Simulation summary

formula, system, theory, remark, result
"surface of dried amorphous SiO2, with exposed Si atoms under strain and 1.4 free OH per square nanometre", "C atom (bonded to 2 H and 2 C; the higher in binding energy of 2 such) of intact adsorbed BuSH, coverage 0.69 per nm²", r²SCAN on r²SCAN+rVV10 geometries, "one small patch, and a learned potential made the glass; the surface is metastable, as it has a lower form", "Bader charge of C (ground state) 0.05 e; Bader charge of C (with the core hole, counting its charge) -1.05 e; adsorbate's gain of Bader electrons with the core hole (which overstates the charge transfer) 0.09"
"O-precovered Ru(0001) (0.25 ML, hcp sites, 2×2)", "C atom (bonded to 2 H and 2 C; one of 2 alike) of intact adsorbed BuOH, coverage 0.99 per nm²", r²SCAN on r²SCAN+rVV10 geometries, -, Bader charge of C (ground state) 0.02 e; range of the initial-state C 1s shifts over the like atoms (highest less lowest) 0.27 eV
clean Si(100)-p(2×2) with buckled dimers, "C atom (bonded to 2 H, C and Ga; C-C 1.53 Å, C-Ga 2.00 Å; one of 2 alike) of intact adsorbed GaEt3, coverage 0.85 per nm²", r²SCAN on r²SCAN+rVV10 geometries, "at best metastable, as a reacted form is lower", "Bader charge of C (ground state) -0.30 e; Bader charge of C (with the core hole, counting its charge) -1.13 e; adsorbate's gain of Bader electrons with the core hole (which overstates the charge transfer) 0.25; range of the initial-state C 1s shifts over the like atoms (highest less lowest) 0.23 eV"
bare monoclinic HfO2(-111), "C atom (in C2H5S; bonded to 2 H, C and S) of reacted EtSH (split into C2H5S (on Hf) and H (on O)), coverage 0.76 per nm²", r²SCAN on r²SCAN+rVV10 geometries, other products may be lower, "Bader charge of C (ground state) -0.04 e; Bader charge of C (with the core hole, counting its charge) -1.09 e; adsorbate's gain of Bader electrons with the core hole (which overstates the charge transfer) 0.22"
pristine molybdenum (110) substrate, "C atom (bonded to H and 2 O, and to Mo of the surface) of intact adsorbed HCOOH, coverage 0.89 per nm²", r²SCAN on r²SCAN+rVV10 geometries, -, "Bader charge of C (ground state) 0.66 e; Bader charge of C (with the core hole, counting its charge) -0.13 e; adsorbate's gain of Bader electrons with the core hole (which overstates the charge transfer) 0.68"